Computed values

r2SCAN meta-GGA run on hexagonal B4 C1 Cs1 N3 (#194), neutral N vacancy (V_{N}), N-rich finished: E_f = 7.2 eV